the reaction CH2N* → HCN* + H* on Co/Si-terminated CoSi(100) | RPBE//rev-vdW-DF2 | activation energy from the adsorbed reactant: 0.89 eV